Calculated properties

When monoclinic MoCrAs3 (C2/m) is calculated with r²SCAN, the calculated electronic band gap is 0.00 eV.
We ran r²SCAN on tetragonal Ca2MgAg4Al3 (P-4m2) and found that its cell volume per atom is 21.4 A^3/atom.
When monoclinic Sr3In2Cl8 (C2/m) is calculated with r2SCAN+rVV10, the n(In 5s) per atom summed over filled states is 2.0, the indium 5s band centre (filled states only, valence band top at zero) is -1.78 eV, the n(In 5p) per atom summed over filled states is 0.7, the n(Cl 3p) per atom summed over filled states is 5.7 and the chlorine 3p band centre (filled states only, valence band top at zero) is -2.40 eV.
When monoclinic GdBi4O8 (Cm) is calculated with HSE, the electron effective mass along the lightest direction is 0.39 m_0, the electron effective mass along the heaviest direction is 8.9 m_0, the me* (DOS) is 2.1 m_0, the electron effective density of states (Nc) at 300 K is 7.6e+19 cm^-3, the effective mass of holes is 0.93 m_0 and the effective mass of holes mh along the lowest-mass direction is 0.36 m_0.
When itsiite (Ba2CaSi4B2O14) is calculated with r²SCAN, the elastic constant C11 is 172 GPa, the elastic constant C12 is 78.4 GPa, the elastic constant C13 is 52.8 GPa, the elastic constant C33 is 144 GPa, the elastic constant C44 is 44.7 GPa and the elastic constant C66 is 47.7 GPa.
We ran r²SCAN on orthorhombic Ca3Rh2In2 (Pbcm) and found that its average net Bader charge per Ca atom is 1.34 e, its average net Bader charge per Rh atom is -1.47 e and its average net Bader charge per In atom is -0.53 e.
We ran r2SCAN+rVV10 on orthorhombic LaTeI (Pmmn) and found that its principal EFG component Vzz at the I site is -9.53 ×10²¹ V/m², its EFG asymmetry parameter η at the I site is 0.28, its absolute value of the nuclear quadrupole coupling constant of iodine is 158 MHz and its position of the highest-frequency peak in the iodine NQR spectrum is 46.8 MHz.
When orthorhombic La2Cu3Al5 (Ibam) is calculated with r²SCAN, the average interband ε₂ between 800 and 2500 nm is 27.
We ran r2SCAN+rVV10 shifted to the HSE06 gap on tetragonal Cs4Mg3Cl10 (I4/mmm) and found that its zero-frequency electronic refractive index is 1.70, its ε_inf is 2.90, its refractive index at a wavelength of 589 nm is 1.72, its double refraction at long wavelengths is 0.001, its optical birefringence at 589 nm is 0.001 and its V-number is 50.
We ran r²SCAN on orthorhombic Ca3GaN3 (Cmcm) and found that its effective mass of holes in the b direction is 0.32 m_0, its hole effective mass along [001] is 1.2 m_0 and its hole effective mass along a is 8.0 m_0.
When Mn2Ga (Pnma) is calculated with r²SCAN, the calculated electronic band gap is 0.00 eV. Experiment gives Mn2Ga (tetragonal DO22, I4/mmm) a band gap of 0 eV (a metal, no gap).
When monoclinic K3ScCl6 (P2_1/c) is calculated with r2SCAN+rVV10, the mean Bader atomic volume of potassium is 21.1 Å³, the mean Bader atomic volume of scandium is 9.6 Å³ and the mean Bader atomic volume of chlorine is 32.9 Å³.
We ran r²SCAN on ZrTaMo (Imma) and found that its color coordinate L* is 83, its CIELAB a* is -1, its CIELAB b* (+ yellow, − blue) is 1 and its colour coordinate C* (CIELAB) is 2.
We ran r²SCAN on BaSO4 (P21/c) and found that its elastic constant C44 is 20.9 GPa, its elastic constant C55 is 16.7 GPa, its elastic constant C66 is 20.8 GPa, its elastic constant C15 is -1.5 GPa, its elastic constant C25 is -0.6 GPa and its elastic constant C35 is -9.8 GPa.
When MnAu5 (P-62m) is calculated with r²SCAN, the plasma frequency ωp is 5.89 eV, the RMS Fermi velocity is 8.60 ×10⁵ m/s, the electrical resistivity times electron MFP is 12.8 ×10⁻¹⁶ Ω m², the smallest intraband plasma frequency is 5.49 eV, the max. plasma freq. is 6.62 eV and the electrical resistivity times electron mean free path (ρ·λ) for transport along the best axis is 10.7 ×10⁻¹⁶ Ω m².
When Y2NiRhGa4 (Amm2) is calculated with r²SCAN, the real part of the dielectric function at 633 nm is -3.2 and the imaginary part of the relative permittivity at 633 nm is 23.
We ran r2SCAN+U+rVV10 on monoclinic FrFeI3 (C2/c) and found that its average net Bader charge per Fr atom is 0.84 e, its average net Bader charge per Fe atom is 1.08 e and its average net Bader charge per I atom is -0.64 e.
We ran r²SCAN on tetragonal SrCu2Ga2 (I4/mmm) and found that its reflectance at 450 nm is 67 %, its reflectance at 550 nm is 78 %, its reflectance at 633 nm is 79 % and its reflectance at 650 nm is 79 %.
We ran r²SCAN on tetragonal Ti3Rh2Pt (P4/mmm) and found that its principal EFG component Vzz at the Rh site is 4.48 ×10²¹ V/m² and its EFG asymmetry parameter η at the Rh site is 0.00.
We ran r2SCAN + spin-orbit coupling on HgCdPCl2 (C2/m) and found that its spin splitting ΔEVB is 0.00 meV, its valence-band spin-splitting constant is 0.00 eV Å, its magnitude of the conduction-band spin splitting is 0.00 meV and its conduction-band spin-splitting constant α is 0.00 eV Å.
When tetragonal V5FeSi2 (P-4m2) is calculated with r²SCAN, the electronic density of states at the Fermi level N(EF) is 0.52 per eV per atom.
When ZrRhIrSn (F-43m) is calculated with r²SCAN, the mean Bader atomic volume of zirconium is 12.5 Å³, the mean Bader atomic volume of rhodium is 18.2 Å³, the mean Bader atomic volume of iridium is 21.8 Å³ and the mean Bader atomic volume of tin is 16.5 Å³.
When hexagonal Y3Mg3RhIrCu (P-6) is calculated with r²SCAN, the reflectance at 450 nm is 58 %, the reflectance at 550 nm is 60 %, the reflectance at 633 nm is 58 % and the reflectance at 650 nm is 59 %.
When tetragonal Sc4Ru3Cu (P4/mmm) is calculated with r²SCAN, the color coordinate L* is 74, the CIELAB a* is 3, the CIELAB b* (+ yellow, − blue) is 7 and the colour coordinate C* (CIELAB) is 7.